Computed values

With LDA, we obtain for In3TaS4 (I-43m) a volume per atom of 25 Å^3/atom. With r2SCAN+D3(BJ)-ATM, we obtain for rhombohedral CaCuF6 (R-3) (+1.6% (0001) biaxial strain) a degree of spin polarisation around E_F of 100 %, a max. atomic spin moment m_s of 0.655 μ_B, an E(ε) − E(0) of 1.000 meV per atom and an average of the two in-plane principal stresses (tension taken as positive) of 0.595 GPa. With r2SCAN+SOC, we obtain for cubic HfIn3N4 (Pm-3m) a calculated E_gap of 0.0 eV. With r²SCAN, we obtain for monoclinic Cd2SnSeS3 (Cm) a static dielectric constant κ of 9.